The reaction GaCl(g) + NH2* → NH(GaHCl)* (insertion in a surface bond) at a surface Al atom on (0001) surface of AlN, hydrogen-terminated away from the reaction site (H adatoms at 0.75 per surface atom, one of them on an adjacent Al, 1.00 nm² cell) was studied in r2SCAN+rVV10 (remark: the surface rearranged as it relaxed), where its net Bader charge of the reacting N atom at the saddle point equals -1.76 e, its net Bader charge of the reacting H atom at the saddle point equals -0.07 e and its net Bader charge of the reacting Ga atom at the saddle point equals 1.05 e.